hydrogenated amorphous silicon, with 10% H, holes trapped by the film itself, site-to-site average | r2SCAN (remark: the same calculation in HSE06 failed its lab check in oxides; a learned potential made the glass) | donor level (+1/0) above Ev: 0.05 eV